TeSe2, substitutional Po on the Te site in a sheet, on 1 of 12 sublattice sites
functional: DFT (r2SCAN)
remark: doubtful
ionization energy: 5.53 eV